{"formula": "Pd16Se7", "sg": "#217", "xc": "DFT (PBEsol)", "ρ_calc [g/cm³]": 9.84, "E_compound − E_competing phases [meV per atom]": 113, "Fermi-level density of states [per eV per atom]": 0.45}
{"formula": "NiIn8Se6", "sg": "Pnnm", "xc": "r2SCAN+rVV10", "ρ_calc [g/cm³]": 6.15, "E_compound − E_competing phases [meV per atom]": 82, "cohesive energy per atom [eV per atom]": 3.30, "Fermi-level density of states [per eV per atom]": 0.22}
{"formula": "K3Co12Ge2As34", "sg": "#12", "xc": "r2SCAN meta-GGA", "ρ_calc [g/cm³]": 6.83, "E_compound − E_competing phases [meV per atom]": 13, "cohesive energy per atom [eV per atom]": 3.53, "Fermi-level density of states [per eV per atom]": 0.21}
{"formula": "NiCuH", "sg": "#123", "xc": "r2SCAN meta-GGA", "ρ_calc [g/cm³]": 8.51, "E_compound − E_competing phases [meV per atom]": 8, "cohesive energy per atom [eV per atom]": 3.63, "Fermi-level density of states [per eV per atom]": 0.23}
{"formula": "VFe3B4", "sg": "#115", "xc": "r2SCAN meta-GGA", "ρ_calc [g/cm³]": 6.51, "E_compound − E_competing phases [meV per atom]": 32, "cohesive energy per atom [eV per atom]": 5.85, "Fermi-level density of states [per eV per atom]": 0.40}
{"formula": "Cs2Ba3Ag18", "sg": "#166", "xc": "r2SCAN+rVV10", "ρ_calc [g/cm³]": 7.48, "E_compound − E_competing phases [meV per atom]": 39, "cohesive energy per atom [eV per atom]": 2.91, "Fermi-level density of states [per eV per atom]": 0.40}
{"formula": "Ti2Os3Si", "sg": "#65", "xc": "r2SCAN meta-GGA", "ρ_calc [g/cm³]": 13.82, "E_compound − E_competing phases [meV per atom]": 31, "cohesive energy per atom [eV per atom]": 7.11, "Fermi-level density of states [per eV per atom]": 0.09}
{"formula": "Hf3N4", "sg": "#12", "xc": "DFT (PBEsol)", "ρ_calc [g/cm³]": 10.85, "E_compound − E_competing phases [meV per atom]": -42, "measured": "Hf3N4 (cubic (c-Hf3N4), I-43d): density 13.06 g/cm³"}
{"formula": "InSeS", "sg": "#14", "xc": "r2SCAN+rVV10", "ρ_calc [g/cm³]": 4.84, "E_compound − E_competing phases [meV per atom]": 94, "cohesive energy per atom [eV per atom]": 3.33}
{"formula": "BaBe2N2", "sg": "#140", "xc": "r2SCAN+rVV10", "ρ_calc [g/cm³]": 4.57, "E_compound − E_competing phases [meV per atom]": -109, "cohesive energy per atom [eV per atom]": 5.11}
{"formula": "In2V3Cl8", "sg": "#166", "xc": "r2SCAN+rVV10", "ρ_calc [g/cm³]": 3.22, "E_compound − E_competing phases [meV per atom]": 45, "cohesive energy per atom [eV per atom]": 3.85}
{"formula": "Cd14SnSe16", "sg": "#8", "xc": "r2SCAN+rVV10", "ρ_calc [g/cm³]": 5.57, "E_compound − E_competing phases [meV per atom]": 32, "cohesive energy per atom [eV per atom]": 2.77}
{"formula": "CaIrAl2", "sg": "#63", "xc": "r2SCAN meta-GGA", "ρ_calc [g/cm³]": 5.92, "E_compound − E_competing phases [meV per atom]": 23, "cohesive energy per atom [eV per atom]": 4.87, "Fermi-level density of states [per eV per atom]": 0.43}
{"formula": "Mg3Zn11O14", "sg": "#143", "xc": "r2SCAN+rVV10", "ρ_calc [g/cm³]": 5.15, "E_compound − E_competing phases [meV per atom]": 27, "cohesive energy per atom [eV per atom]": 4.21}
{"formula": "KSc2Ti6C8", "sg": "#65", "xc": "r2SCAN meta-GGA", "ρ_calc [g/cm³]": 3.54, "E_compound − E_competing phases [meV per atom]": 218, "cohesive energy per atom [eV per atom]": 6.37, "Fermi-level density of states [per eV per atom]": 0.15}
{"formula": "K2SnSe2S", "sg": "#12", "xc": "r2SCAN+rVV10", "ρ_calc [g/cm³]": 3.32, "E_compound − E_competing phases [meV per atom]": 9, "cohesive energy per atom [eV per atom]": 3.36}
{"formula": "BiS2", "sg": "#36", "xc": "r2SCAN+rVV10", "ρ_calc [g/cm³]": 6.20, "E_compound − E_competing phases [meV per atom]": 16, "cohesive energy per atom [eV per atom]": 3.26}
{"formula": "Ni14In7WTe14", "sg": "#176", "xc": "r2SCAN+rVV10", "ρ_calc [g/cm³]": 8.22, "E_compound − E_competing phases [meV per atom]": 63, "cohesive energy per atom [eV per atom]": 3.83, "Fermi-level density of states [per eV per atom]": 0.68}
{"formula": "La5Au2Bi3Sb2", "sg": "#160", "xc": "r2SCAN+D4", "ρ_calc [g/cm³]": 8.47, "E_compound − E_competing phases [meV per atom]": 13, "Fermi-level density of states [per eV per atom]": 0.11}
{"formula": "LiNdSe2", "sg": "#166", "xc": "r2SCAN+rVV10", "ρ_calc [g/cm³]": 5.24, "E_compound − E_competing phases [meV per atom]": 9}
{"formula": "BaAc4NiS4", "sg": "#63", "xc": "DFT (PBEsol)", "ρ_calc [g/cm³]": 7.38, "E_compound − E_competing phases [meV per atom]": 43, "Fermi-level density of states [per eV per atom]": 0.55}
{"formula": "CrRhO3", "sg": "R-3", "xc": "r2SCAN+U", "ρ_calc [g/cm³]": 6.62, "E_compound − E_competing phases [meV per atom]": 34}
{"formula": "Ba2O", "sg": "#72", "xc": "r2SCAN+rVV10", "ρ_calc [g/cm³]": 3.32, "E_compound − E_competing phases [meV per atom]": 10, "cohesive energy per atom [eV per atom]": 4.31, "Fermi-level density of states [per eV per atom]": 0.57}
{"formula": "Pd3Hg", "sg": "Cmmm", "xc": "r2SCAN meta-GGA", "ρ_calc [g/cm³]": 13.36, "cohesive energy per atom [eV per atom]": 3.31, "Fermi-level density of states [per eV per atom]": 0.85}